With optB88-vdW, we obtain for SnGeO4 (space group I41md) an excess enthalpy over a mechanical mixture of P42/mnm GeO₂ and P42/mnm SnO₂ of 44.82 meV/atom.